Calculated properties

formula  space group  case  method  remark  result
Ta3W5 (110)  P4/mmm  11.3 Å film  HSE  -  WF 4.88 eV
Ba2SrSeO6  Fm-3m  Br atom occupying an O lattice site, 1 in 24  r²SCAN+D3(BJ)  doubtful: it includes the strain energy of another functional's geometry  energy of substitution 4.15 eV